{"formula": "amorphous indium-gallium oxide (1:5 In:Ga)", "case": "In atom (neighbours O at 2.09, 2.12, 2.17 and 2.44 Å; nearest metal Ga at 2.96 Å; 4.09 Å from the defect) with the most spin in its sphere at an O vacancy holding one H (charge 0; as H on metal; the missing O was bonded to 3 Ga; nearest metals Ga at 1.8 Å, Ga at 1.9 Å, Ga at 2.2 Å, Ga at 3.3 Å and In at 3.9 Å)", "xc": "LAK on r2SCAN geometries", "remark": "not checked against measurements; a learned potential made the glass; the structure isn't a minimum in HSE06; the isotropic part lacks core polarization; this form is never the stable one in HSE06", "isotropic part of the ¹¹⁵In hyperfine tensor [MHz]": 5562, "principal ¹¹⁵In hyperfine coupling constant of least magnitude [MHz]": 5467, "¹¹⁵In hyperfine coupling tensor principal component (intermediate in magnitude) [MHz]": 5473, "A_max(¹¹⁵In) (hyperfine principal value of largest magnitude) [MHz]": 5746}
{"formula": "amorphous Si2N2O surface terminated with 1.7 NH2, 3.4 OH and 3.4 NH groups per nm²", "case": "reaction N-H* + Ge2H6 → N-GeH2(GeH3)* + H2, slab cell with a surface area of 1.18 nm²", "xc": "HSE06-D3(BJ)//r2SCAN+rVV10", "remark": "not checked against measurements; its edge-sharing tetrahedra may be unusually reactive; one patch of a glass that a learned potential made; the slab has a lower form", "ΔE_rxn (separated reactants → adsorbed products) [eV]": -0.08, "E(separated products) − E(separated reactants) [eV]": -0.08}
{"formula": "monoclinic hafnium(IV) oxide", "sg": "P21/c", "case": "complex of interstitial N and Hf-site Sn, C1-symmetric defect at the 3-fold O site, q = 0", "xc": "r2SCAN meta-GGA", "N–O bond length at the defect [angstrom]": 1.332, "total spin moment m_spin [μ_B]": 1}
{"formula": "reduced-density amorphous InGaZnO4 (ρ = 5.53 g cm⁻³)", "case": "O atom (bonded to 3 Ga and 1 Zn; 3.69 Å from the defect) at interstitial H (charge -1; as H on metal; nearest metals Zn at 1.6 Å, Zn at 1.7 Å, In at 3.2 Å, In at 3.4 Å and Zn at 3.4 Å)", "xc": "LAK on r2SCAN geometries", "remark": "such values missed their lab check; a learned potential made the glass; usually not the lowest form at this charge", "¹⁷O quadrupole coupling C_Q (eQV_zz/h) [MHz]": 3.62}
{"formula": "formation of the TiHCl2⁺/Cl⁻ ion pair in electron collisions with free TiHCl3 molecules", "xc": "ωB97M-V//ωB97X-D3(BJ)", "remark": "not checked against measurements; a ground state's spin is unsure", "thermodynamic threshold (T = 0 K) [eV]": 9.23}
{"formula": "gaseous WO2Br2", "case": "name: dibromodioxotungsten", "xc": "ωB97M-V//ωB97X-D3(BJ)", "remark": "not checked against measurements", "vertical ionization potential [eV]": 11.46, "adiabatic ionization energy (AIE) [eV]": 11.29, "vertical electron affinity [eV]": 1.90, "adiabatic electron affinity (AEA) [eV]": 2.44, "E(neutral) − E(anion) at the anion's equilibrium geometry [eV]": 3.05}
{"formula": "gaseous Te(OH)2", "case": "name: dihydroxotellurium", "xc": "r2SCAN-D4//ωB97X-D3(BJ)", "remark": "not checked against measurements", "vertical ionization potential [eV]": 8.45, "adiabatic ionization energy (AIE) [eV]": 8.21, "adiabatic electron affinity (AEA) [eV]": 1.15, "E(neutral) − E(anion) at the anion's equilibrium geometry [eV]": 2.45}
{"formula": "monoclinic zirconium(IV) oxide", "case": "Zr-site vacancy, charge -1, spin 1/2, about C1 symmetry, nucleus: Zr with 7 O at 2.06 to 2.28 Å, 5.8 Å from the atom with the most spin", "xc": "DD-PBE0 on HSE06 geometries", "remark": "the state is in doubt", "e²qQ/h (⁹¹Zr) [MHz]": -26.1, "N↑ − N↓ in the atom's Voronoi cell [electrons]": 0.000}
{"formula": "wurtzite Al0.75Sc0.25N with 4.17% In on the cation sublattice", "case": "cell relaxed to zero stress, single Al34Sc12In2N48 SQS, all units switched together via the layered hexagonal phase", "xc": "DFT-LDA", "remark": "the same calculation in r2SCAN+rVV10 missed its lab check; real films switch at far lower fields", "intrinsic coercive field from the maximum slope of the switching path, forward [MV/cm]": 15.4, "backward intrinsic coercive field (maximum-slope estimate from the switching path) [MV/cm]": 14.6}
{"formula": "α-cristobalite SiO2(101) with 4.9 single silanols per nm²", "case": "band of the Si-O stretch of OH bonded to Si (mixed with the motion of the slab's own bonds; one mode per cell) at the reacting site before the step O-SiH2I* + H2O → O-SiH2(OH)* + HI (earlier: SiH2I2 binds at O-H and loses I as HI), 1.6 nm² cell", "xc": "rev-vdW-DF2", "average length of the stretching bonds [angstrom]": 1.640}
{"formula": "P substituting for Al at the (211) twin boundary in θ-CuAl2", "case": "one solute atom per 0.74 nm²", "xc": "GGA-PBEsol", "remark": "not checked against measurements; a lower, rearranged form isn't counted", "Rice-Wang change in work of separation per solute atom, solute at its most stable site on either fracture surface (negative if embrittling) [eV]": -0.38}
{"formula": "dissociative electron capture by gaseous GaCl2(PH3) to give GaCl(PH3)⁻ and atomic chlorine", "xc": "PBE0-D3(BJ)//ωB97X-D3(BJ)", "remark": "not checked against measurements", "thermodynamic threshold (T = 0 K) [eV]": 2.17}
{"formula": "wurtzite AlN with 8.33% Li and 8.33% Ta on the cation sublattice", "case": "zero stress, one Al40Li4Ta4N48 special quasirandom structure (SQS)", "xc": "GGA-PBEsol", "stiffened longitudinal acoustic velocity along c [km/s]": 8.04}
{"formula": "Si(111), with one H on each top Si atom, after replacing 0.9 H per nm² by Br", "case": "removal of one surface atom as SiBr(g), 1.15 nm² cell", "xc": "RPBE//r2SCAN+rVV10", "remark": "not checked against measurements; an upper bound", "lowest removal energy found among the sites, with any ligands supplied by the surface [eV]": 5.19}
{"formula": "wurtzite AlN with 8.33% La on the cation sublattice", "case": "(0001) film, 0% biaxial strain, one Al44La4N48 SQS", "xc": "r2SCAN+rVV10", "remark": "the same calculation in HSE06 missed its lab check", "theoretical energy band gap (counting any defect levels) [eV]": 3.40}
{"formula": "α-PbO2-type polymorph of TiO2 with 2 substitutional Nd (Ti site) and 1 O vacancy per 16 TiO2 units", "case": "fully optimized lattice, most stable atomic arrangement found", "xc": "GGA-PBEsol", "remark": "the same calculation in r2SCAN+rVV10 missed its lab check; the rutile cell is partly reconstructed; the rutile cell can't hold a distortion that may lower it; the α-PbO2-type cell is partly reconstructed; these methods wrongly put other TiO2 phases below rutile; the α-PbO2-type cell's phonons weren't tested", "E_rel (rutile reference) [meV per formula unit]": -88.3}